{"compound": "SnSb₂Te₄", "system": "free-standing 2D crystal", "method": "DFT-LDA", "CBM depth below vacuum [eV]": 4.5}
{"compound": "ZrSnS₄", "space_group": "P2/m", "system": "free-standing 2D crystal, 1L nanosheet", "method": "PET-OMat-S+D3(BJ) (machine-learned potential)", "formation enthalpy [eV per atom]": -1.0}
{"compound": "In2GaTe2Se", "space_group": "P3m1", "method": "PET-OMAD-S (machine-learned potential)", "Hill shear modulus [GPa]": 18.51, "E_Hill [GPa]": 49.10, "elastic constant C11 [GPa]": 73.39, "elastic constant C12 [GPa]": 35.74, "elastic constant C13 [GPa]": 35.74, "elastic constant C33 [GPa]": 64.18}
{"compound": "ordered Cd₀.₂Mg₀.₈S", "space_group": "Cm", "method": "r2SCAN meta-GGA", "unit-cell edge length a [Å]": 6.997, "b-axis lattice constant [Å]": 4.040, "unit cell dimension c [Å]": 16.54}